Simulation summary

## Ca2LiNTe in P4/mmm
PBEsol results
remark: doubtful: the gap is so narrow that the bands may be inverted
electron effective mass: 0.23 m₀

## PdNa2S2 in Immm
PBEsol results
remark: doubtful
electron effective mass: 0.39 m₀